DFT results

- (101) face of α-cristobalite (SiO2) bearing 4.9 NH2 per square nanometre, reaction N-H* + MgCp2 → N-Mg(C5H5)* + CpH (first ligand exchange), in-plane supercell area of 1.63 nm²: transition-state theory on HSE06-D3(BJ)//r2SCAN+rVV10 with a ωB97M-V cluster correction (remark: r2SCAN+rVV10 missed its lab check on barriers; the surface is metastable, as it has a lower form) log10 of the rate constant of crossing the barrier in s⁻¹ (from the adsorbed state, 100 °C) 0.6, log10 of the rate constant of crossing the barrier in s⁻¹ (from the adsorbed state, 200 °C) 3.2, log10 of the rate constant of crossing the barrier in s⁻¹ (from the adsorbed state, 300 °C) 4.9, log10 of the rate constant of crossing the barrier in s⁻¹ (from the adsorbed state, 400 °C) 6.1
- bare β-Si3N4(0001), reaction AlMe2* → AlMe* + Me* (further dissociation; following AlMe3 → AlMe2* + Me*; the grafted Al is bonded to three N and one Si of the surface), in-plane supercell area of 1.50 nm²: transition-state theory on HSE06-D3(BJ)//r2SCAN+rVV10 (remark: not checked against measurements; a ligand had already left the adsorbed group, unlike in the equation; a lower path may exist; the starting fragment isn't quite the equation's) log10 of the rate constant of crossing the barrier in s⁻¹ (100 °C) -4.3, log10 of the rate constant of crossing the barrier in s⁻¹ (200 °C) -0.8, log10 of the rate constant of crossing the barrier in s⁻¹ (300 °C) 1.5, log10 of the rate constant of crossing the barrier in s⁻¹ (400 °C) 3.1
- H/Ge(100)-(2×1) with H-Ge-Ge-H dimers, etch step (*Ge)2(*GeH)GeH + H2O(g) → (*Ge)2GeH(OH) + *GeH2 (H2O breaking the Ge-Ge dimer bond), simulation cell of 1.28 nm²: transition-state theory on HSE06-D3(BJ)//r2SCAN+rVV10 (remark: r2SCAN+rVV10 missed its lab check on barriers) log10 of the rate constant of crossing the barrier in s⁻¹ (from the adsorbed state, 25 °C) -11.8, log10 of the rate constant of crossing the barrier in s⁻¹ (from the adsorbed state, 250 °C) -1.7
- Ta(110) with 3.3 F per nm² on its terrace, etch step *TaOF + *F → TaOF2(g) (the Ta is an adatom, and takes F from the terrace), 1.23 nm² cell: transition-state theory on r2SCAN+rVV10 (remark: not checked against measurements; the products lie above the transition state) log10 of the rate constant of crossing the barrier in s⁻¹ (25 °C) -2.6, log10 of the rate constant of crossing the barrier in s⁻¹ (250 °C) 4.0, log10 of the rate constant of crossing the barrier in s⁻¹ (600 °C) 7.5
- fluorinated wurtzite ZnO(10-10), with 11.9 F per nm², ligand transfer F* + Sn(CH3)4 → CH3* + SnF(CH3)3, which hands CH3 to a top Zn atom (originally bonded to 4 F and 1 O), 1.34 nm² cell: transition-state theory on HSE06-D3(BJ)//r2SCAN+rVV10 (remark: r2SCAN+rVV10 missed its lab check on barriers; the products lie above the transition state; the surface is metastable, as it has a lower form) log10 of the rate constant of crossing the barrier in s⁻¹ (from the adsorbed state, 150 °C) 1.6, log10 of the rate constant of crossing the barrier in s⁻¹ (from the adsorbed state, 250 °C) 3.7, log10 of the rate constant of crossing the barrier in s⁻¹ (from the adsorbed state, 350 °C) 5.2
- (100) surface of Si0.5Ge0.5 in the 2×1 reconstruction with one Cl at each end of every dimer, etch step (*Ge)(*Si)GeCl2 → the surface without it + GeCl2(g) (GeCl2 leaving; once the site has reacted with 1 HCl), at the Ge that starts bonded to Cl at 2.17, Cl at 2.18, Si at 2.41 and Ge at 2.45 Å, whose 2.41 Å bond breaks, whose 2.45 Å bond breaks, 1.22 nm² cell: transition-state theory on RPBE//r2SCAN+rVV10 (remark: r2SCAN+rVV10 missed its lab check on barriers; includes the strain of a crowded layer; one random arrangement of the alloy) log10 of the rate constant of crossing the barrier in s⁻¹ (25 °C) -5.5, log10 of the rate constant of crossing the barrier in s⁻¹ (250 °C) 2.7, log10 of the rate constant of crossing the barrier in s⁻¹ (600 °C) 7.0
- hydroxylated monoclinic-phase HfO2(-111) at 2.3 terminal plus 2.3 bridging OH per nm², reaction O-H* + Si3H8 → O-SiH2(SiH3)* + SiH4 (first ligand exchange), in-plane supercell area of 1.31 nm²: transition-state theory on HSE06-D3(BJ)//r2SCAN+rVV10 (remark: r2SCAN+rVV10 missed its lab check on barriers) log10 of the rate constant of crossing the barrier in s⁻¹ (from the adsorbed state, 400 °C) 6.4
- hydroxylated α-Al2O3(0001) slab carrying 15.3 bridging OH groups per square nanometre, reaction O-InMe2* + H2O → O-InMe(OH)* + CH4 (co-reactant's ligand exchange; following O-H* + InMe3 → O-InMe2* + CH4; the grafted In is bonded to one O and one OH of the surface), in-plane supercell area of 1.37 nm²: transition-state theory on RPBE//r2SCAN+rVV10 (remark: r2SCAN+rVV10 missed its lab check on barriers) log10 of the rate constant of crossing the barrier in s⁻¹ (from the adsorbed state, 300 °C) 5.5, log10 of the rate constant of crossing the barrier in s⁻¹ (from the adsorbed state, 400 °C) 6.7